Calculated properties

* the aqueous cleavage of the Si-O bond of Si(CH2Cl)(OH)2-OSiH3 (a cluster model of a low-k film or a silane's monolayer) by HF2⁻, 3 further explicit waters, etchant at 1 mol/L, associative path: ωB97M-V/SMD//B3LYP-D4 (remark: this method missed its lab check; the change with temperature is unreliable) maximum Gibbs energy rise from the reactants or any minimum to a later transition state at 80 °C 63.4 kJ mol⁻¹, common logarithm of the transition-state theory (TST) rate per bond per second in 1 molar etchant at 80 °C 3.5
* Si(SiH$_3$)$_3$-Br + OH⁻ (Si-Br cleavage in water, cluster model of halogen-etched Si), 3 further explicit waters, etchant at 1 mol/L, direct path with no adduct: ωB97M-V/SMD//B3LYP-D4 (remark: this method missed its lab check; the change with temperature is unreliable; rough, as its top isn't a saddle) maximum Gibbs energy rise from the reactants or any minimum to a later transition state at 80 °C 48.8 kJ mol⁻¹, common logarithm of the transition-state theory (TST) rate per bond per second in 1 molar etchant at 80 °C 5.7